DFT results

NiPdF2 (#166) by r2SCAN+U+rVV10 -> imaginary part of the dielectric constant due to interband transitions at 0.5 eV 31, imaginary part of the dielectric constant due to interband transitions at 0.75 eV 22, imaginary part of the dielectric constant due to interband transitions at 1 eV 7.2, imaginary part of the dielectric constant due to interband transitions at 1.25 eV 4.7, imaginary part of the dielectric constant due to interband transitions at 1.5 eV 6.8, imaginary part of the dielectric constant due to interband transitions at 2 eV 4.1